BaRh2 in Fd-3m; DFT-r2SCAN; incompressibility 104 GPa